Calculated properties

AM05 gives RbBaSbCl6 [P312] a ΔE$_{f}$ of -1.65 eV per atom.